Computed values

With r²SCAN+rVV10, we obtain for tetragonal Sc5GeS4 (I4/m, No. 87) a bulk modulus B of 101 GPa.
Calculations on orthorhombic intermetallic NiIr2 (Immm, No. 71) with r2SCAN yield a heat of formation of 0.0 eV per atom.
With HSE06+D3, we obtain for monoclinic BSe (C2/m, No. 12) a heat of formation of -0.3 eV per atom.
With HSE06, we obtain for orthorhombic silver zinc indium sulfide AgZn3InS5 (C2221, No. 20) a computed minimum vertical gap between the valence and conduction bands of 2.27 eV and a computed Eg (with SOC) of 2.27 eV.
Calculations on interstitial P in YSc2N3 (P-3m1) with a hydrogen-like model (on r²SCAN's band mass) (remark: a hydrogen-like estimate) yield a depth of the defect donor level from the conduction band edge (HSE06 hybrid functional) of 0.00 eV and a HSE06 ionization energy of the deepest defect level, measured from the nearer band edge of 0.03 eV.
Calculations on the (010) surface of Sc5Pd2Ga5 (Immm) with PBEsol yield a specific surface energy of 1.4 J/m2.
With r2SCAN, we obtain for orthorhombic intermetallic Zr2Ni3Al5 (Cmc21, No. 36) a mean formation energy of a set of vacancies of 1.86 eV.
Calculations on tetragonal CdMgGe2P4 (I-4, No. 82) (carriers: electrons) with HSE06 with spin-orbit coupling where it matters, at 300 K yield a conduction-band DOS effective mass from HSE06 of 0.74 m_0.
With r2SCAN, we obtain for the tetragonal terbium rhodium aluminum silicide Tb2RhAl4Si2 (001) surface (I4/mmm, No. 139) a work function of 2.6 eV.
With r²SCAN+rVV10, we obtain for trigonal In36FeTe18Se17 (P3m1, No. 156) a magnetization M of 0.0 Bohr magnetons per atom.
Calculations on cubic titanium telluride Ti7Te (Fm-3m, No. 225) with r2SCAN yield a crystallographic density Dx of 5.51 g/cm³, a formation energy ΔEcp relative to the most competing phases of 95 meV atom⁻¹, a cohesive energy of 4.51 eV per atom and a D(EF) of 1.19 per eV per atom.
Calculations on the orthorhombic lanthanum niobium nitride LaNbN2 (001) surface (Pnma, No. 62) with r2SCAN yield a work function of 3.5 eV.